DFT results

We ran r²SCAN+rVV10 on a C atom (in a molecule with no bond to the surface; bonded to 2 H, C and Ga; one of 3 alike) of intact adsorbed GaEt3 on amorphous SiO2 with 4.1 OH per nm² (coverage 0.69 per nm²) (remark: one small patch, and a learned potential made the glass; the surface is metastable, as it has a lower form) and found that its minimum C–H bond length is 1.09 Å, its C-H bond length (max) is 1.10 Å, its r(C-C) is 1.53 Å, its C–Ga bond length is 1.98 Å and its height z (z = 0 at the top heavy atom of the adsorbate-free surface) is 0.1 Å.
When a single Al adatom on monolayer MoS2 is calculated with transition-state theory on HSE06//r²SCAN+rVV10 with r²SCAN+rVV10's prefactor (remark: the same calculation in r2SCAN+rVV10 missed its lab check on barriers; the program warned about an electronic state), the single-path hopping rate in the most favourable direction at 25 °C is 1.7e+10 s⁻¹, the single-path hopping rate in the most favourable direction at 100 °C is 5.3e+10 s⁻¹ and the single-path hopping rate in the most favourable direction at 250 °C is 2e+11 s⁻¹.
We ran rev-vdW-DF2 on the reaction Ru(Me-amd)2(CO)2* + O* → Ru(CH3NC(CH2)NCH3)(Me-amd)(CO)2* + OH* on Ru(10-11) (Me-amd: N,N'-dimethylacetamidinate) (remark: this method missed its lab check; the barrier may be too low, as DFT didn't follow the whole path) and found that its reaction barrier referenced to the separately adsorbed reactants is 1.20 eV.
We ran ωB97M-V with measured sublimation enthalpies and rev-vdW-DF2's formation energy of the solid on the reaction Ni(CH2CHCH2)2(gas) + 6 SiH2Cl2(gas) ⟶ NiSi2(solid) + 4 SiHCl3(gas) + 2 CH3CHCH2(gas) + 3 H2(gas) (remark: this method missed its lab check) and found that its enthalpy of reaction at 298 K is -3.81 eV.
We ran TASK on r²SCAN geometries on monoclinic β-Ga2O3 (C2/m) with 8.33% of the Ga atoms replaced by Sn (3.2×10²¹ cm⁻³) (neutral dopant in a periodic supercell, site coordinated by 6 O, undoped r2SCAN lattice parameters, C_s site symmetry, without SOC) (remark: not checked against measurements) and found that its dopant scattering strength for electrons 1.74 eV from the band edge at scattering vector 0.87 Å⁻¹, as rms matrix element times cell volume is 78 eV Å³.
We ran r2SCAN meta-GGA on interstitial F in diamond cubic Si (Fd-3m) and found that its minimum F–Si interatomic distance in charge state +1 is 1.76 Å.
We ran optB88-vdW//rev-vdW-DF2 on deposition of solid Mo from gaseous Mo(CH2CHCHCH2)3 and H2O by Mo(CH2CHCHCH2)3 + 12 H2O → Mo + 12 CO + 21 H2, with all other species gaseous (remark: this method missed its lab check, putting depositions too far uphill) and found that its reaction energy without zero-point or thermal corrections is 17.80 eV, its ΔG_rxn (200 °C, each gas at 1 bar) is 0.74 eV, its ΔG_rxn (300 °C, each gas at 1 bar) is -1.90 eV and its ΔG_rxn (400 °C, each gas at 1 bar) is -4.58 eV.
When wurtzite-type AlN with scandium substituted on 50% of the cation sites (ε = +1% (biaxial), (0001) film, Al24Sc24N48 SQS supercell, collective wurtzite-to-wurtzite inversion via the layered-hexagonal geometry) is calculated with r²SCAN+rVV10 (remark: this method missed its lab check; real films switch at far lower fields), the intrinsic coercive field from max. dE/dP along the path, forward switching is 6.6 MV/cm and the intrinsic switching field from the maximum slope of the energy path, backward is 6.2 MV/cm.